Simulation summary

1. V4CSe5 (C2/m): r2SCAN electrons per atom (filled shells, V 3d) 3.8, band centre from the Fermi level (filled shells, V 3d) -2.53 eV, electrons per atom (filled shells, C 2p) 3.4, band centre from the Fermi level (filled shells, C 2p) -4.26 eV, electrons per atom (filled shells, Se 4p) 4.4, band centre from the Fermi level (filled shells, Se 4p) -3.27 eV
2. orthorhombic La(TeO3)Cl (Pnma): r2SCAN electrons per atom (filled shells, La 5d) 1.1, band centre from the valence band top (filled shells, La 5d) -2.33 eV, electrons per atom (filled shells, La 4f) 0.2, band centre from the valence band top (filled shells, La 4f) -1.49 eV, electrons per atom (filled shells, Te 5s) 1.3, band centre from the valence band top (filled shells, Te 5s) -7.51 eV
3. orthorhombic YAu3Ga (Pnma): r2SCAN electrons per atom (filled shells, Ga 4p) 2.6, band centre from the Fermi level (filled shells, Ga 4p) -3.60 eV
4. rhombohedral Sr2AgSi (R3m): r2SCAN+rVV10 electrons per atom (filled shells, Ag 4d) 9.8, band centre from the Fermi level (filled shells, Ag 4d) -5.39 eV, electrons per atom (filled shells, Si 3p) 4.0, band centre from the Fermi level (filled shells, Si 3p) -1.90 eV
5. cubic Zr6Tl2H (Fm-3m): r2SCAN electrons per atom (filled shells, H 1s) 1.1, band centre from the Fermi level (filled shells, H 1s) -6.42 eV
6. tetragonal NiAuGa2Te4 (I-4): r2SCAN+rVV10 electrons per atom (filled shells, Ni 3d) 8.9, band centre from the Fermi level (filled shells, Ni 3d) -1.76 eV, electrons per atom (filled shells, Au 5d) 9.7, band centre from the Fermi level (filled shells, Au 5d) -4.31 eV, electrons per atom (filled shells, Ga 4s) 1.2, band centre from the Fermi level (filled shells, Ga 4s) -7.46 eV
7. hexagonal V4ZnC2Sb (P-6m2): r2SCAN electrons per atom (filled shells, V 3d) 4.0, band centre from the Fermi level (filled shells, V 3d) -2.46 eV, electrons per atom (filled shells, Zn 3d) 10, band centre from the Fermi level (filled shells, Zn 3d) -6.95 eV, electrons per atom (filled shells, C 2p) 3.4, band centre from the Fermi level (filled shells, C 2p) -4.46 eV
8. HfTiNbRh (P4mm): r2SCAN electrons per atom (filled shells, Rh 4d) 8.3, band centre from the Fermi level (filled shells, Rh 4d) -3.19 eV
9. monoclinic CeEu2TaO6 (P21/c): r2SCAN+U electrons per atom (filled shells, Ce 5d) 1.2, band centre from the valence band top (filled shells, Ce 5d) -5.90 eV, electrons per atom (filled shells, Ce 4f) 1.2, band centre from the valence band top (filled shells, Ce 4f) -1.11 eV, electrons per atom (filled shells, Eu 5d) 0.8, band centre from the valence band top (filled shells, Eu 5d) -5.64 eV
10. monoclinic Rb5EuMo4O16 (P2/m): r2SCAN electrons per atom (filled shells, Rb 4p) 6.0, band centre from the valence band top (filled shells, Rb 4p) -8.31 eV, electrons per atom (filled shells, Eu 5d) 1.1, band centre from the valence band top (filled shells, Eu 5d) -2.70 eV, electrons per atom (filled shells, Eu 4f) 6.2, band centre from the valence band top (filled shells, Eu 4f) -0.84 eV
11. tetragonal BaMg4Ag4 (I4/m): r2SCAN electrons per atom (filled shells, Ba 5p) 6.0, band centre from the Fermi level (filled shells, Ba 5p) -14.62 eV, electrons per atom (filled shells, Ag 4d) 9.9, band centre from the Fermi level (filled shells, Ag 4d) -5.09 eV
12. rhombohedral SrMn(SeO4)2 (R-3): r2SCAN+U electrons per atom (filled shells, Mn 3d) 5.1, band centre from the valence band top (filled shells, Mn 3d) -1.93 eV, electrons per atom (filled shells, Se 4p) 1.4, band centre from the valence band top (filled shells, Se 4p) -6.59 eV, electrons per atom (filled shells, O 2p) 4.9, band centre from the valence band top (filled shells, O 2p) -3.49 eV